DFT results

formula; space group; case; functional; remark; result; observed
cadmium tin arsenide (CdSnAs₂); R3̄m, #166; -; PBE+D3(BJ); -; "density of states N(E) averaged over approximately EF ± 0.2 eV 0.564 states/eV per atom; average Fermi velocity 7.614 10⁵ m/s; GH 29.64 GPa; VRH Young's modulus 77.85 GPa; total energy with respect to the I4̄2d structure 58.54 meV per atom; νH 0.313"; CdSnAs2 (I-42d): Young's modulus 75.3 GPa
manganese aluminum tantalum oxide (Mn₂AlTaO₆); Fm3̄m, #225; -; PBEsol; not the ground state; heat of formation -2.03 eV per atom; -
AlMn; Pm-3m; -; LDA; -; magnetic moment per atom 0.88 μ_B/atom; -
Sn₂S₃Se; P3m1, #156; -; PBE+D3(BJ); -; cell volume per atom 23.3 Å³ per atom; -
magnesium zinc oxide (MgZnO₂); P4̄m2, #115; -2% biaxial strain in the (001) plane; PBE; -; "strain energy 3.411 meV per atom; mean in-plane normal stress in the tension-positive convention -2.215 GPa"; -
gallium selenide (Ga₂Se₃); P6₁22, #178; -; RPBE; -; conduction-band effective mass 0.15 m₀; -
GeSi₂O₆; C222, #21; -1% biaxial strain in the (001) plane; HSE06@PBE; -; calculated E_gap 6.41 eV; -
In₂SeS; P6₃mc, #186; at 4 GPa; PBE+D3(BJ); -; volume change -9.605 %; -
intermetallic Fe₇PtPd₆; P4/mmm, #123; -; MACE-MPA-0 (machine-learned potential); -; heat of formation -0.08 eV per atom; -
intermetallic FeCo₂Ni; P4/mmm, #123; -; RPBE; -; cell volume per atom 11.6 Å³ per atom; -
alpha-NaOH; -; -4.5% uniaxial strain along [010]; PBE; -; "strain energy 2.172 meV per atom; uniaxial stress σ (positive in tension) -1.158 GPa"; -
Ge₂Zr₃O₁₀; R3̄m, #166; at 2 GPa; PW91; -; hole conductivity effective mass (directional harmonic mean) 1.024 m₀; -